First-principles data

reaction Ru(dmbd)(CO)3* + O* → Ru(dmbd)(CO)2* + CO2* on Ru(0001) precovered with 7.5 O per nm², 1.59 nm² cell, dmbd: 2,3-dimethylbutadiene by rev-vdW-DF2 (remark: this method missed its lab check on clean surfaces' barriers; the barrier may be too high, as the path starts above the reactants' lowest state; only an estimate, as no saddle converged; the clean surface's cell may differ in width; the clean surface's value is doubtful) => energy of the transition state less that on the clean surface, both relative to the gas 3.23 eV
CHC(C)O(ads) → CCO(ads) + CH(ads) on O-covered Rh(211), initial O coverage 16.9 atoms nm⁻², 1.07 nm² cell by r2SCAN+rVV10//rev-vdW-DF2 (remark: the same calculation in rev-vdW-DF2 missed its lab check on clean surfaces' barriers; the layer has a lower arrangement that the search missed; the surface itself rearranges; the energy of spin polarization is rev-vdW-DF2's; the layer rearranges into a higher form than its reference, and a lower one may exist; may include a further rebuilding of the surface; the layer is metastable; the slab's lower magnetic state isn't used) => energy of the transition state less that on the clean surface, both relative to the gas 1.79 eV
surface step MoO2Br2* + H* → MoO2Br* + HBr* on an Mo(110) slab carrying 10.7 preadsorbed H atoms per nm², 1.12 nm² cell by optB88-vdW//rev-vdW-DF2 (remark: the same calculation in rev-vdW-DF2 missed its lab check on clean surfaces' barriers; only an estimate, as no saddle converged; the clean surface's value is doubtful) => energy of the transition state less that on the clean surface, both relative to the gas 1.70 eV
reaction Al(C2H5)3* → Al(C2H5)2* + C2H5* on Al-terminated θ-CuAl2(001) precovered with 2.2 dmap per nm², 1.83 nm² cell, dmap: 1-dimethylamino-2-propoxide by RPBE//rev-vdW-DF2 (remark: the layer rearranges into a higher form than its reference, and a lower one may exist; it binds differently on the clean surface; the clean surface's cell may differ in width) => energy of the transition state less that on the clean surface, both relative to the gas 0.99 eV
TiI4* → TiI3* + I* on Si-terminated C54-TiSi2(111) with 10.3 Cl/nm² preadsorbed, 1.36 nm² cell by RPBE//rev-vdW-DF2 (remark: the layer has a lower arrangement that the search missed; the surface itself rearranges; counts from the reactant's rearranged layer; the top may be too high, as its layer is in a higher form than the reactant's; may include a further rebuilding of the surface; it binds differently on the clean surface; the clean surface's value is doubtful) => energy of the transition state less that on the clean surface, both relative to the gas 1.89 eV
bond cleavage in NH3* yielding NH2* and H* on the (111) facet of Ir after preadsorption of 1.2 C5H4Et per nm², 1.61 nm² cell by RPBE//rev-vdW-DF2 (remark: the clean surface's cell may differ in width) => energy of the transition state less that on the clean surface, both relative to the gas 0.15 eV
the reaction H2* → 2 H* on Al/Ni-terminated NiAl(110) precovered with 7.5 Cl per nm², 0.94 nm² cell by r2SCAN+rVV10//rev-vdW-DF2 (remark: the same calculation in rev-vdW-DF2 missed its lab check on clean surfaces' barriers; it binds differently on the clean surface) => energy of the transition state less that on the clean surface, both relative to the gas -0.33 eV
reaction SiH4* → SiH3* + H* on Ni-terminated δ-Ni2Si(100) (axes b < a < c) precovered with 1.9 (EtCp) per nm², 1.57 nm² cell by optB88-vdW//rev-vdW-DF2 (remark: the same calculation in rev-vdW-DF2 missed its lab check on clean surfaces' barriers; the clean surface's cell may differ in width; the top lies below the separated reactants or products) => energy of the transition state less that on the clean surface, both relative to the gas 0.20 eV
SiH3Cl* → SiH2Cl* + H* on Si-terminated CoSi2(111) with 16.1 Si/nm² preadsorbed, 1.12 nm² cell by optB88-vdW//rev-vdW-DF2 (remark: the same calculation in rev-vdW-DF2 missed its lab check on clean surfaces' barriers; DFT didn't follow the whole path; the clean surface's value is doubtful; it binds differently on the clean surface) => energy of the transition state less that on the clean surface, both relative to the gas 0.30 eV
the reaction Sc(CH3NC(CH3)NCH2)* → Sc* + CH3NC(CH3)NCH2* on Al/Sc-terminated Al3Sc(111) precovered with 12.1 N per nm², 1.16 nm² cell by rev-vdW-DF2 (remark: this method missed its lab check on clean surfaces' barriers; the layer has a lower arrangement that the search missed; the surface itself rearranges; counts from the reactant's rearranged layer; the top may be too high, as its layer is in a higher form than the reactant's; may include a further rebuilding of the surface; only an estimate, as no saddle converged; it binds differently on the clean surface; the clean surface's value is doubtful) => energy of the transition state less that on the clean surface, both relative to the gas -2.26 eV
reaction SiCH3* + H* → CH4* + Si* on Si-terminated tetragonal MoSi2(112) precovered with 14.5 O per nm², 1.24 nm² cell by RPBE//rev-vdW-DF2 (remark: the layer has a lower arrangement that the search missed; the surface itself rearranges; the layer rearranges into a higher form than its reference, and a lower one may exist; may include a further rebuilding of the surface) => energy of the transition state less that on the clean surface, both relative to the gas 1.54 eV